Calculated properties

Si(001)-(2×1):H surface, apart from the reacting sites, reaction C2H2(g) → C2H2* (addition to dangling bonds; one C atom bonds to each site) at the two atoms of one dimer (bare Si and bare Si), 2.36 nm² surface cell / r²SCAN+rVV10 (remark: not checked against measurements) / adsorption energy of the reactant before it reacts (negative values mean binding): -0.51 eV / E(product) − E(separated reactants): -3.14 eV
SiO2(101) (α-cristobalite) with a surface hydroxyl density of 4.9 nm⁻² in the form of single silanols, etch step (*O)3Si(OH) + HCl(g) → (*O)3SiCl + H2O(g) (HCl replacing OH), 1.63 nm² surface cell / ωB97M-V//r²SCAN+rVV10 (remark: not checked against measurements) / ΔE_ads before reaction (negative if bound): -0.33 eV / energy change of reaction, separated reactants to products after desorption: 0.29 eV / reaction energy from the separated reactants to the separated products, at the best site found: 0.19 eV / reaction energy from the separated reactants to the adsorbed products, before desorption: -0.08 eV / E_des of the gaseous product: 0.37 eV
Si(001)-(2×1):H surface, apart from the reacting sites, reaction SiH3Cl(g) → SiH2Cl* + H* (dissociative adsorption; SiH2Cl goes to the Ge atom and H to the Si atom) at the two atoms of one dimer (bare Si and bare Ge), 2.36 nm² surface cell / ωB97M-V//r²SCAN+rVV10 (remark: not checked against measurements) / adsorption energy of the reactant before it reacts (negative values mean binding): -0.50 eV / E(product) − E(separated reactants): -2.30 eV
Ge(001)-(2×1):H surface, apart from the reacting sites, reaction SiHCl3(g) → SiHCl2* + Cl* (dissociative adsorption) at the two atoms of one dimer (bare Ge and bare Ge), 2.56 nm² surface cell / HSE06-D3(BJ)//r²SCAN+rVV10 (remark: not checked against measurements) / adsorption energy of the reactant before it reacts (negative values mean binding): -0.52 eV / E(product) − E(separated reactants): -1.86 eV
otherwise hydrogen-terminated 4H-SiC(000-1) surface with steps one bilayer high, reaction B(CH3)3(g) → B(CH3)2* + CH3* (dissociative adsorption; B(CH3)2 goes to the C atom and CH3 to the Si atom) at an atom of a step's edge and a top atom bonded to it (bare Si and bare C), 2.62 nm² surface cell / ωB97M-V//r²SCAN+rVV10 (remark: not checked against measurements) / adsorption energy of the reactant before it reacts (negative values mean binding): -1.07 eV / E(product) − E(separated reactants): -3.07 eV